Calculated properties

Q: What does HISS give for interstitial Rh in monoclinic HfO2 in P21/c (net spin 0 μB at charge +3 and 1 μB at charge +2) (remark: a lower electronic state was found; an unsure charge correction; the host also self-traps holes; such values missed their lab check)?
A: The vertical optical ionization energy, hole to the valence band, initial charge state +3 is 4.17 eV.